crystal & case & functional & remark & absolute height of the 1st of 3 peaks in the oxygen K-edge absorption spectrum [Mb] & X-ray absorption cross-section σ at the 2nd of 3 O K-edge peaks [Mb] & σ$_{abs}$ at the 3rd of 3 O K-edge peaks [Mb] \\
\hline
amorphous InGaZnO4 & O atom (neighbours Ga at 1.83 Å (which has 4 O), Zn at 1.94 Å (5 O), Zn at 2.05 Å (6 O), In at 2.61 Å (6 O)), defect-free, quenched sample 7, 1 eV broadening, energy scale calibrated to ZnO's measured peak & r²SCAN with half a core hole & not checked against measurements; a learned potential made the glass & 0.87 & 1.04 & 0.44 \\